Os-Sn compound OsSn2 (I4/mcm) | DFT (r2SCAN) | DOS within ~0.2 eV of EF 0.719 states/eV per atom
monoclinic AgSbS2 (C2/c), initial space group Cc | PBE0 | calculated minimum direct energy gap 2.986 eV [observed: band gap = 1.7 eV (miargyrite)]
ZnWO4 (zinc tungsten oxide) (I4_1/a) | hybrid DFT (HSE06) | calculated band-gap energy 3.6 eV
Ni-Zn compound Ni7Zn3 (C2/m), magnetic ordering: ferromagnetic | MS1 | DOS within ~0.4 eV of EF 0.640 states/eV per atom | near-EF spin polarization -41.34 % | maximum local spin moment 0.618 μB